Task: estimate the MACE-MPA-0 (machine-learned potential) result for BaSrHfGeO6 in F-43m.
Answer: arithmetic mean of the Voigt and Reuss shear moduli 98.76 GPa, Young's modulus E in the Hill approximation 245.6 GPa, stiffness matrix element C11 276.5 GPa, stiffness matrix element C12 100.8 GPa, stiffness matrix element C44 106.8 GPa and Poisson's ratio (Hill) 0.243

Q: What does DFT (PBEsol) give for Co6AsP in C2 (-0.5% biaxial strain in the (010) plane)?
A: The net magnetization is 0.70 μB/atom.